DFT results

Ru growth on Ru(0001) by thermal ALD, half-cycle A: RuF5, half-cycle B: HCHO, doses: 10 Pa for 2 s then 100 Pa for 10 s, with 5 s purges; a mean-field microkinetic model on rev-vdW-DF2 (worse than guessing on published processes) (remark: this model missed its lab check; by-products leave only because the model's crowding weakens their binding; self-limited growth, with solid C favoured); net Ru GPC at 400 °C: 0.33 atoms/nm²